| Formula | Functional | Remark | log10(k_rev/s⁻¹) at 300 °C, per site at unit coverages |
|---|---|---|---|
| H-transfer step from adsorbed SiH₂F to the Ru(0001) surface, SiH₂F* → SiHF* + H* | harmonic transition-state theory on optB88-vdW//rev-vdW-DF2 | the same calculation in rev-vdW-DF2 missed its lab check on barriers; a bond is so stretched that an adsorbate may be little more than its pieces | 11.5 |
| the reaction MoBr3* → MoBr2* + Br* on Mo(110) | harmonic transition-state theory on rev-vdW-DF2 | this method missed its lab check on barriers; no saddle, as the path falls straight to the products; a reactant or product has no intact minimum; further bonds break past the saddle | 8.0 |